Simulation summary

formula	method	remark	standard deviation over sites of the occupied Kohn-Sham level of H, charge -1 [eV]
H at an interstitial site in amorphous In-Zn oxide (In:Zn = 1:1 at. ratio)	HISS	a learned potential made the glass; leaves out levels buried in the valence band; some of its traps are shallow in r2SCAN, and may ionise in a larger cell	0.21
interstitial H in amorphous In-Ga oxide (In:Ga = 1:2)	DD-PBE0	a learned potential made the glass; leaves out levels buried in the valence band	0.19
hydrogen interstitial defect in amorphous In-Ga-Zn oxide of metal composition In:Ga:Zn = 3:2:1	HSE	a learned potential made the glass; probably too shallow; leaves out levels buried in the valence band	0.19
H at an interstitial site in amorphous Ga-Zn oxide (Ga:Zn = 1:2 at. ratio)	DD-PBE0	a learned potential made the glass; leaves out levels buried in the valence band	0.27
interstitial H in amorphous In-Ga-Zn oxide (In:Ga:Zn = 2:1:1)	DD-PBE0	a learned potential made the glass; leaves out levels buried in the valence band	0.23
H at an interstitial site in amorphous Ga-Zn oxide (Ga:Zn = 5:1 at. ratio)	HSE	a learned potential made the glass; probably too shallow; leaves out levels buried in the valence band	0.19
H at an interstitial site in amorphous Ga-Zn oxide (Ga:Zn = 1:1 at. ratio)	DD-PBE0	a learned potential made the glass; leaves out levels buried in the valence band	0.25
H at an interstitial site in amorphous In-Ga oxide (In:Ga = 3:1 at. ratio)	HSE	a learned potential made the glass; probably too shallow; leaves out levels buried in the valence band; some of its traps are shallow in r2SCAN, and may ionise in a larger cell	0.26
hydrogen interstitial (H_i) in low-density amorphous InGaZnO$_4$, density 4.75 g/cc	HISS	a learned potential made the glass; only 16 of 32 sites gave a value; leaves out levels buried in the valence band	0.15
hydrogen interstitial defect in amorphous In-Ga-Zn oxide of metal composition In:Ga:Zn = 1:4:1	DD-PBE0	a learned potential made the glass; leaves out levels buried in the valence band	0.26
hydrogen interstitial defect in amorphous In-Ga-Zn oxide of metal composition In:Ga:Zn = 1:3:2	HISS	a learned potential made the glass; leaves out levels buried in the valence band	0.23
interstitial H in amorphous In-Ga-Zn oxide (In:Ga:Zn = 1:1:4)	HISS	a learned potential made the glass; leaves out levels buried in the valence band	0.22
interstitial H in amorphous Ga-Zn oxide (Ga:Zn = 1:5)	HISS	a learned potential made the glass; leaves out levels buried in the valence band	0.24
H at an interstitial site in amorphous Ga-Zn oxide (Ga:Zn = 2:1 at. ratio)	HSE	a learned potential made the glass; probably too shallow; leaves out levels buried in the valence band	0.29
H at an interstitial site in amorphous In-Ga oxide (In:Ga = 2:1 at. ratio)	HISS	a learned potential made the glass; leaves out levels buried in the valence band	0.19